Computed values

W2CO2 (space group R-3m) by DFT-r2SCAN => formation energy from the elements -1.2 eV per atom